Within r2SCAN, Ba₁₆RhZr₃Ti₁₂O₄₈ (No. 160) (remark: the magnetic order is undecided) is found to have a maximum local magnetic moment of 0.50 μB, a μ_0M of 0.01 T and an energy of the lowest non-ferromagnetic order relative to the ferromagnetic state of 0.0 meV per magnetic atom.
Within r2SCAN, ordered Na₀.₈₇₅Li₀.₁₂₅SrMnH₆ (No. 8) (remark: the magnetic order is undecided) is found to have a maximum local magnetic moment of 1.53 μB, a μ_0M of 0.17 T and an energy of the lowest non-ferromagnetic order relative to the ferromagnetic state of -1 meV per magnetic atom.
Mn₅As₄ (No. 36) was studied in r2SCAN, where its maximum local magnetic moment equals 4.00 μB, its μ_0M equals 0.28 T, its absolute spin polarisation at the Fermi level equals 6 % and its energy of the lowest non-ferromagnetic order relative to the ferromagnetic state equals -107 meV per magnetic atom.
Within r2SCAN+rVV10, Sr3EuO4 (Cmmm) is found to have a maximum local magnetic moment of 6.65 μB, a μ_0M of 0.61 T, an absolute spin polarisation at the Fermi level of 87 % and an energy of the lowest non-ferromagnetic order relative to the ferromagnetic state of 4 meV per magnetic atom.
Ca₂Ir₂O₇ (No. 227) was studied in r2SCAN (remark: the magnetic order is undecided), where its maximum local magnetic moment equals 0.19 μB, its μ_0M equals 0.08 T, its absolute spin polarisation at the Fermi level equals 52 % and its energy of the lowest non-ferromagnetic order relative to the ferromagnetic state equals 3 meV per magnetic atom.
Fe₂Co₁₃ (No. 2) was studied in r2SCAN, where its maximum local magnetic moment equals 2.91 μB, its μ_0M equals 2.08 T, its absolute spin polarisation at the Fermi level equals 61 % and its energy of the lowest non-ferromagnetic order relative to the ferromagnetic state equals 81 meV per magnetic atom.
MoO(PO₄) (No. 85) was studied in r2SCAN+U+rVV10 (remark: the magnetic order is undecided), where its maximum local magnetic moment equals 0.43 μB, its μ_0M equals 0.15 T and its energy of the lowest non-ferromagnetic order relative to the ferromagnetic state equals 0.0 meV per magnetic atom.
Mn24SnSi7O32F16 (Cm) was studied in r2SCAN+U, where its maximum local magnetic moment equals 4.23 μB, its μ_0M equals 0.00 T and its energy of the lowest non-ferromagnetic order relative to the ferromagnetic state equals -23 meV per magnetic atom.
Tl₂Ru₂O₇ (No. 227) was studied in r2SCAN (remark: the magnetic order is undecided), where its maximum local magnetic moment equals 1.11 μB and its μ_0M equals 0.00 T.
GdTl₃ (No. 221) was studied in r2SCAN, where its maximum local magnetic moment equals 7.23 μB, its μ_0M equals 0.00 T, its absolute spin polarisation at the Fermi level equals 0.00 % and its energy of the lowest non-ferromagnetic order relative to the ferromagnetic state equals -9 meV per magnetic atom.
Ti₄Fe₂As₃ (No. 38) was studied in r2SCAN, where its maximum local magnetic moment equals 2.36 μB, its μ_0M equals 0.00 T, its absolute spin polarisation at the Fermi level equals 0.00 % and its energy of the lowest non-ferromagnetic order relative to the ferromagnetic state equals -106 meV per magnetic atom.
Mn2TaSe6 (C2/m) was studied in r2SCAN+rVV10, where its maximum local magnetic moment equals 3.50 μB, its μ_0M equals 0.40 T, its absolute spin polarisation at the Fermi level equals 77 % and its energy of the lowest non-ferromagnetic order relative to the ferromagnetic state equals 19 meV per magnetic atom.